DFT results

When the (110) surface of V3Mo2Rh (space group P4/mmm) (6.4 Å film) is calculated with DFT (LDA) (remark: doubtful: it includes the strain energy of another functional's geometry), the E_surf is 3.13 J/m2.

When the (110) surface of HfCu2In (space group Fm-3m) (6.7 Å film) is calculated with WC (remark: doubtful: it includes the strain energy of another functional's geometry), the E_surf is 1.84 J/m2.

We ran DFT-r2SCAN on substitutional Cl on the P site (ClP) in TiPt5P (space group P4/mmm) (sublattice concentration 1/4) and found that its mean density of states in a window of roughly ±0.4 eV centred on EF is 0.479 states/eV per atom.

We ran DFT-HSE06 on a neutral Ag vacancy in AgCu2 (space group Fd-3m) (24-atom cell, Ag-rich) (remark: doubtful: it includes the strain energy of another functional's geometry) and found that its formation energy E_f is 1.33 eV.